* SiH2I2* on Ni/Si-terminated NiSi(111) with 1.9 EtCp/nm², lateral cell area: 1.54 nm²: rev-vdW-DF2 net charge of the adsorbed species by Bader analysis -0.30 e, adsorbate-induced work function change 0.42 eV, highest harmonic wavenumber of the adsorbate 1980 cm-1